Calculated properties

Rh2O3 (space group R-3c), (10-17) surface by r²SCAN → surface energy σ 1.9 J m⁻²